Calculated properties

We ran LDA on Sn2ZrTiO6 [I4mm] (remark: doubtful: it includes the strain energy of another functional's geometry) and found that its mixing enthalpy with respect to P4mm SnTiO<sub>3</sub> and P4mm SnZrO<sub>3</sub> is 4.681 meV per atom.
We ran HSE on a (110) slab of Ni<sub>4</sub>Co [#87] (3.9-Å-thick slab) and found that its net magnetic moment μ is 1.14 μ_B/atom.
We ran r2SCAN+rVV10 on CoMgK<sub>2</sub>H<sub>6</sub> [#164] and found that its volume per atom is 13.6 Å³ per atom.
When a (110) slab of Pt<sub>3</sub>Co [#123] (3.8-Å-thick slab) is calculated with r²SCAN, the surface formation energy is 2.17 J/m².
When a (110) film of CaYPt2 (about 10 Å thick (on the ordered crystal's own axes), with Sc for the outermost Ca) is calculated with HSE, the workfunction is 3.44 eV.
When a neutral scandium monovacancy (4-fold site) in Sc<sub>5</sub>Se<sub>4</sub> [#87] (27-atom host supercell) is calculated with r²SCAN, the N(E) within ~0.4 eV of E<sub>F</sub> is 0.789 states/eV per atom.
When a (111) slab of α-polonium (11.4-Å-thick slab) is calculated with SOGGA (remark: doubtful), the N(E) within ~0.2 eV of E<sub>F</sub> is 0.834 states/eV per atom.
We ran r²SCAN on neutral antisite niobium on the rhodium sublattice in Co<sub>2</sub>RhNb [#123] (32-atom host supercell) and found that its mean outward NN displacement Δr around the defect is 0.033 Å and its largest displacement magnitude among host-lattice atoms is 0.068 Å.
When Hf2ZnN [R-3m] is calculated with r²SCAN, the volume per atom is 15.4 Å³ per atom.
We ran GAM on a (11-20) slab of Ni<sub>3</sub>Co<sub>4</sub>Fe [#160] (4.9-Å-thick slab) and found that its N(E) within ~0.2 eV of E<sub>F</sub> is 1.243 states/eV per atom, its spin polarisation near the Fermi level is -78.61 % and its largest local magnetic moment (spin contribution) is 3.057 μB.
When ZrHfS<sub>4</sub> [#10] is calculated with vdW-DF3-opt1 (remark: doubtful: it includes the strain energy of another functional's geometry), the mixing enthalpy with respect to R-3m HfS<sub>2</sub> and R-3m ZrS<sub>2</sub> is 0.612 meV per atom.
We ran r2SCAN+rVV10 on Sn substituting for V in MgCo2V2O8 [C2/m] (1 in 4) (remark: doubtful: it includes the strain energy of another functional's geometry) and found that its ΔE<sub>sub</sub> is 4.49 eV.
When Mn substituting for Fe (site 2 of 4) in Fe7Co [P-6m2] (14.3% Mn) is calculated with vdW-DF3-opt1 (remark: doubtful: the cells may be in different spin or electronic states, so their differences needn't come from the stated change), the N(E) within ~0.4 eV of E<sub>F</sub> is 1.349 states/eV per atom.
When a 2D slab of ThSe<sub>2</sub>Cl<sub>2</sub> [#12] (number of layers: 1) is calculated with HSE06+D3(BJ), the electron affinity (EA) is 3.63 eV.
When a (11-20) slab of NiPdCo<sub>2</sub> [#187] (3.8-Å-thick slab) is calculated with HSE (remark: doubtful: it includes the strain energy of another functional's geometry), the surface formation energy is 1.44 J/m².
When bromine incorporated on the chlorine sublattice in CrNa<sub>3</sub>Cl<sub>6</sub> [#163] (substituted fraction x = 1/24) is calculated with MS1 (remark: doubtful: it includes the strain energy of another functional's geometry), the ΔE<sub>sub</sub> is 0.42 eV.